First-principles data

Calculations on CaFePN (space group P4/nmm) with DFT (r2SCAN) yield an a-axis length of 3.648 angstrom and a lattice parameter c of 8.005 angstrom.
With DFT (PBEsol), we obtain for CoGaGe (space group P4/nmm) an a-axis length of 3.920 angstrom, a lattice parameter c of 5.454 angstrom, a crystallographic density Dx of 7.976 g/cm3, a mean distance to the closest neighbouring atom of 2.448 angstrom and a shortest interatomic distance of 2.434 angstrom.
With DFT (r2SCAN), we obtain for the point defect Bi_Si (6-fold site) in ScIr6Si4 (space group P-6m2) (1 out of 12) an a-axis length of 7.058 angstrom, a lattice parameter c of 3.786 angstrom, a ⟨d⟩ from the doped site to its 6 NNs of 2.653 angstrom and a volume change per atom of 3.061 %.
Calculations on Zr substituting for La in La3HfSb5 (space group P63/mcm) (1 in 12) with DFT (r2SCAN) yield an a-axis length of 9.611 angstrom, a lattice parameter c of 6.372 angstrom, a ⟨d⟩ from the doped site to its 9 NNs of 3.247 angstrom and a volume change per atom of -1.704 %.
Calculations on the point defect In_Cd in Na2YbCdSb2 (space group Pmc2_1) (1 out of 4) with DFT (PBEsol) yield an a-axis length of 4.642 angstrom, a unit-cell parameter b of 9.214 angstrom, a ⟨d⟩ from the doped site to its 4 NNs of 2.944 angstrom and a volume change per atom of 0.539 %.
Calculations on the point defect Bi_Te (site 5 of 5) in ordered Mg0.2Hg0.8Te (space group Cm) (1 out of 15) with DFT (r2SCAN) yield an a-axis length of 15.43 angstrom, a unit-cell parameter b of 4.625 angstrom, a lattice parameter c of 11.34 angstrom, a ⟨d⟩ from the doped site to its 4 NNs of 2.825 angstrom and a volume change per atom of 0.272 %.
With DFT (r2SCAN), we obtain for Sc2Ni2Se7 (space group Fd-3m) an a-axis length of 12.17 angstrom, a crystallographic density Dx of 5.596 g/cm3, a mean distance to the closest neighbouring atom of 2.464 angstrom and a mean interatomic distance between nickel and its 6 nearest neighbouring atoms of 2.400 angstrom.
With DFT (r2SCAN), we obtain for the point defect Na_Al (site 2 of 2) in D022 NbAl3 (x_Na = 6.67%) an a-axis length of 3.842 angstrom, a lattice parameter c of 8.776 angstrom, a ⟨d⟩ from the doped site to its 12 NNs of 2.884 angstrom and a volume change per atom of 2.703 %.
Calculations on MoPt5Cu4 (space group P4/mmm) with DFT (r2SCAN) yield an a-axis length of 2.762 angstrom and a lattice parameter c of 18.08 angstrom.
Calculations on In2Te5 (space group C2/m) with r²SCAN+D3(BJ) yield an a-axis length of 13.64 angstrom, a unit-cell parameter b of 4.332 angstrom and a lattice parameter c of 9.996 angstrom.
Calculations on ordered Sn0.25Si0.75 (space group P-4m2) with DFT (r2SCAN) yield an a-axis length of 4.037 angstrom and a lattice parameter c of 17.26 angstrom.
With DFT (r2SCAN), we obtain for Sr5MgIn4 (space group P4/mmm) an a-axis length of 4.112 angstrom, a lattice parameter c of 20.13 angstrom, a crystallographic density Dx of 4.496 g/cm3, a mean distance to the closest neighbouring atom of 3.521 angstrom and a shortest interatomic distance of 3.505 angstrom.